Computed values

## O vacancy with added H near the amorphous SiO$_{2}$/amorphous InGaZnO$_{4}$ interface (model 2), 0.5 Å into the amorphous InGaZnO4 from interface 2
HSE06 results
remark: one site in one model; the passivant doesn't stay bonded at the defect
total spin magnetisation in charge state +3: 0.00 Bohr magnetons
nearest-neighbour distance of the H atom (H–O), q = +3: 0.976 Å
IAO partial charge on H (charge state +3): 0.38 e